ordered Cd0.25Hg0.25Zn0.5S (space group Cm) (uniaxial strain ∥ [010]: +1.5%, transverse dimensions constant) was studied in revTPSS, where its calculated energy band gap equals 1.1 eV.